MgO (magnesium oxide), Li-Li pair (Li(Mg)–Li(Mg)), charge -1, spin 1/2, about C2v symmetry, nucleus: Mg with 6 O at 2.06 to 2.14 Å, 4.78 Å from the atom with the most spin, mean of 2 alike by DD-PBE0 on HSE06 geometries (remark: HSE06, which gave the structure, may spread the hole too far; the isotropic part lacks core polarization) → isotropic ²⁵Mg hyperfine coupling a 0.25 MHz, axial ²⁵Mg hyperfine coupling b (A∥ = a + 2b) -0.08 MHz